First-principles data

crystal, space group, case, method, DOS near EF (about ±0.2 eV) [states/eV per atom]
Sn2GeSi, P-3m1, "(10-10)-oriented surface, slab thickness 11.0 Å, H-passivated", LDA, 0.044